{"compound": "La₂YRh₉", "space_group": "R-3m, rhombohedral", "method": "DFT-r2SCAN", "average atomic basin volume of lanthanum from Bader analysis [Å^3]": 19.7, "average atomic basin volume of yttrium from Bader analysis [Å^3]": 15.0, "average atomic basin volume of rhodium from Bader analysis [Å^3]": 17.7}
{"compound": "C₁₆H₁₈O₆", "space_group": "P-1, triclinic", "method": "r2SCAN+rVV10", "average atomic basin volume of carbon from Bader analysis [Å^3]": 9.1, "average atomic basin volume of hydrogen from Bader analysis [Å^3]": 5.8, "average atomic basin volume of oxygen from Bader analysis [Å^3]": 15.6}
{"compound": "Ho₇Rh₃", "space_group": "P6₃mc, hexagonal", "method": "DFT-r2SCAN", "average atomic basin volume of holmium from Bader analysis [Å^3]": 21.9, "average atomic basin volume of rhodium from Bader analysis [Å^3]": 32.0}
{"compound": "C₆H₄Cl₂MnN₂", "space_group": "P2₁/c, monoclinic", "method": "r2SCAN+rVV10", "average atomic basin volume of manganese from Bader analysis [Å^3]": 10.9, "average atomic basin volume of carbon from Bader analysis [Å^3]": 10.4, "average atomic basin volume of nitrogen from Bader analysis [Å^3]": 18.3, "average atomic basin volume of hydrogen from Bader analysis [Å^3]": 6.0, "average atomic basin volume of chlorine from Bader analysis [Å^3]": 29.4}
{"compound": "Ti8CN7", "space_group": "Fm-3m", "method": "DFT-r2SCAN", "average atomic basin volume of titanium from Bader analysis [Å^3]": 7.7, "average atomic basin volume of carbon from Bader analysis [Å^3]": 12.0, "average atomic basin volume of nitrogen from Bader analysis [Å^3]": 11.3}
{"compound": "Ag₃InAl₂Se₆", "space_group": "I-4, tetragonal", "method": "r2SCAN+rVV10", "average atomic basin volume of silver from Bader analysis [Å^3]": 23.3, "average atomic basin volume of indium from Bader analysis [Å^3]": 20.7, "average atomic basin volume of aluminum from Bader analysis [Å^3]": 6.3, "average atomic basin volume of selenium from Bader analysis [Å^3]": 33.5}
{"compound": "Ba₃Rh₇P₂", "space_group": "R-3m, rhombohedral", "method": "DFT-r2SCAN", "average atomic basin volume of barium from Bader analysis [Å^3]": 23.1, "average atomic basin volume of rhodium from Bader analysis [Å^3]": 19.6, "average atomic basin volume of phosphorus from Bader analysis [Å^3]": 12.1}
{"compound": "MnCu2Au2", "space_group": "C2/m", "method": "DFT-r2SCAN", "average atomic basin volume of manganese from Bader analysis [Å^3]": 11.0, "average atomic basin volume of copper from Bader analysis [Å^3]": 12.1, "average atomic basin volume of gold from Bader analysis [Å^3]": 19.0}